DFT results

α-quartz SiO2(0001) with 9.7 geminal SiOH/nm², band of the O-H stretch of hydrogen-bonded OH bonded to Si (the lower in wavenumber of 2 such; 2 modes per cell) at the reacting site before the step O-H* + SiMe3(NMe2) → O-SiMe3* + HNMe2, simulation cell of 1.4 nm² by PBEsol => avg. bond length (stretching bonds) 1.000 Å